First-principles data

Crystal; Space group; Case; Functional; Machine-learned potential energy difference, lowest competing ordering minus the given structure, in cells relaxed by that potential and not by DFT (smallest cells, or any size if clearly below that structure) [meV atom⁻¹]
CaCdB₂O₅; Pc, No. 7; pair: Ca Cd; a learned potential; 8